First-principles data

With r2SCAN, we obtain for O3 Sn1 Tl2 (Pnma) (T = 300 K) a phonon thermal conductivity along the a axis of 0.75 W m⁻¹ K⁻¹, a lattice contribution to the b-axis thermal conductivity of 3.2 W m⁻¹ K⁻¹ and a lattice thermal conductivity along the c axis of 0.45 W m⁻¹ K⁻¹.